First-principles data

Within r²SCAN, cubic Sn4Ni5Cu3Zr4 in P-43m (in the Zr4Ni5Ag3Sn4 lattice) is found to have an average nearest-neighbor distance of 2.788 Å and a mean bond length between the Cu site and its 8 nearest neighbours of 2.811 Å.
Within r²SCAN, orthorhombic Mo3W2Ta3 in Immm (uniaxial [010] strain of +2.4%, laterally clamped) is found to have an average nearest-neighbor distance of 2.740 Å, a shortest W–X distance (X in the first shell) of 2.695 Å and a longest W–X distance (X = first-shell neighbor) of 3.239 Å.
Within GGA-PBEsol, cubic GaCo6MgC2 in Fm-3m (uniaxial [111] strain of +3%, laterally clamped) is found to have an average nearest-neighbor distance of 2.021 Å, a shortest Co–X distance (X in the first shell) of 1.870 Å and a longest Co–X distance (X = first-shell neighbor) of 1.873 Å.
orthorhombic Cr3V3Ge2 in Pmm2 (+1.5% shear, axes [010] and [001]) was studied in r²SCAN, where its average nearest-neighbor distance equals 2.372 Å, its shortest V–X distance (X in the first shell) equals 2.306 Å and its longest V–X distance (X = first-shell neighbor) equals 2.859 Å.
Within HSE06, monoclinic Bi4SnS7 in Cm (uniaxial [100] strain of -4.5%, laterally clamped) is found to have an average nearest-neighbor distance of 2.725 Å, a shortest S–X distance (X in the first shell) of 2.623 Å and a longest S–X distance (X = first-shell neighbor) of 3.076 Å.
Within r2SCAN+D3(BJ), monoclinic Zr2SOH2Br2 in Pm (+1.2% shear, axes [100] and [010]) is found to have an average nearest-neighbor distance of 2.247 Å, a shortest S–X distance (X in the first shell) of 2.568 Å and a longest S–X distance (X = first-shell neighbor) of 2.673 Å.
Within HSE06, trigonal Zn6STe5 in P3m1 ((10-10)-plane biaxial strain: +3%, cell clamped out of plane) is found to have an average nearest-neighbor distance of 2.611 Å, a shortest Zn–X distance (X in the first shell) of 2.397 Å and a longest Zn–X distance (X = first-shell neighbor) of 2.730 Å.
Within HSE06, KTlO in C2/m (+1.6% uniaxial strain along [100], other dimensions held) is found to have an average nearest-neighbor distance of 2.454 Å, a shortest O–X distance (X in the first shell) of 2.334 Å and a longest O–X distance (X = first-shell neighbor) of 2.761 Å.
orthorhombic CrMo11 in Cmmm (in the V11Cr lattice) was studied in r²SCAN, where its average nearest-neighbor distance equals 2.543 Å and its average distance from the Mo site to its first coordination shell equals 2.690 Å.
Within r²SCAN, orthorhombic Ir2TiWO8 in Cmm2 ((100)-plane biaxial strain: +1%, cell clamped out of plane) is found to have an average nearest-neighbor distance of 1.937 Å, a shortest O–X distance (X in the first shell) of 1.870 Å and a longest O–X distance (X = first-shell neighbor) of 2.120 Å.
monoclinic ordered Sr3Si0.75Ge0.25O in Pm (uniaxial [001] strain of +3%, laterally clamped) was studied in r²SCAN, where its average nearest-neighbor distance equals 2.708 Å, its shortest Sr–X distance (X in the first shell) equals 2.567 Å and its longest Sr–X distance (X = first-shell neighbor) equals 2.625 Å.
LaAlSe2 in Cm (on the lattice of LaGaSe2) was studied in GGA-PBEsol, where its average nearest-neighbor distance equals 2.632 Å and its mean bond length between the Al site and its 3 nearest neighbours equals 2.558 Å.
monoclinic Al4Ir6Rh3Ag3 in Cm (in the Ag3Rh3Co6Al4 lattice) was studied in GGA-PBEsol, where its average nearest-neighbor distance equals 2.496 Å and its average distance from the Ir site to its first coordination shell equals 2.664 Å.
Within HSE06, PbMoF6 in P312 (+3% uniaxial strain along [0001], other dimensions held) is found to have an average nearest-neighbor distance of 2.031 Å, a shortest F–X distance (X in the first shell) of 1.963 Å and a longest F–X distance (X = first-shell neighbor) of 1.963 Å.
monoclinic ordered SnTe0.125Se0.875 in Cm (in the Sn8TeS7 lattice) was studied in r2SCAN+rVV10, where its average nearest-neighbor distance equals 2.749 Å and its mean bond length between the Se site and its 3 nearest neighbours equals 2.746 Å.
tetragonal SnInAu2 in P4/mmm (in the Au2AgSn lattice) was studied in GGA-PBEsol, where its average nearest-neighbor distance equals 2.874 Å and its mean bond length between the In site and its 10 nearest neighbours equals 2.911 Å.
Within r²SCAN, a sheet of NbS2 (+2% uniaxial strain in its plane, at right angles to a shortest lattice vector, other dimensions held) is found to have an average nearest-neighbor distance of 2.482 Å, an out-of-plane distance between the outermost atoms of 3.007 Å, a shortest S–X distance (X in the first shell) of 2.482 Å and a longest S–X distance (X = first-shell neighbor) of 2.491 Å.
Within r²SCAN, orthorhombic Ni2Pd3PtSi3 in Amm2 ((001)-plane biaxial strain: +1.5%, cell clamped out of plane) is found to have an average nearest-neighbor distance of 2.381 Å, a shortest Pd–X distance (X in the first shell) of 2.388 Å and a longest Pd–X distance (X = first-shell neighbor) of 2.937 Å.
Within r2SCAN+D3(BJ), Ta2Te3 in C2/m (+1% biaxial strain in the (001) plane, other dimensions held) is found to have an average nearest-neighbor distance of 2.802 Å, a shortest Te–X distance (X in the first shell) of 2.773 Å and a longest Te–X distance (X = first-shell neighbor) of 2.898 Å.
SnPbAs2 in R3m (+3.6% shear strain between [11-20] and [1-100]) was studied in r2SCAN+rVV10, where its average nearest-neighbor distance equals 2.875 Å, its shortest Sn–X distance (X in the first shell) equals 2.810 Å and its longest Sn–X distance (X = first-shell neighbor) equals 2.925 Å.
Within r2SCAN+D3(BJ), monoclinic W2NbS3Te3 in Cm ((100)-plane biaxial strain: +2.4%, cell clamped out of plane) is found to have an average nearest-neighbor distance of 2.512 Å, a shortest S–X distance (X in the first shell) of 2.387 Å and a longest S–X distance (X = first-shell neighbor) of 2.467 Å.
In2CuGeO5 in P3m1 (on the lattice of Sc2CuGeO5) was studied in r2SCAN+rVV10, where its average nearest-neighbor distance equals 2.107 Å and its mean bond length between the In site and its 3 nearest neighbours equals 2.041 Å.
orthorhombic SnZrTe4 in Cmc21 (uniaxial [010] strain of +2.25%, laterally clamped) was studied in HSE06+D3, where its average nearest-neighbor distance equals 2.816 Å, its shortest Te–X distance (X in the first shell) equals 2.714 Å and its longest Te–X distance (X = first-shell neighbor) equals 3.080 Å.
Within r²SCAN, tetragonal TiCaO3 ((001)-plane biaxial strain: -4.5%, cell clamped out of plane) is found to have an average nearest-neighbor distance of 1.989 Å, a shortest Ti–X distance (X in the first shell) of 1.882 Å and a longest Ti–X distance (X = first-shell neighbor) of 1.949 Å.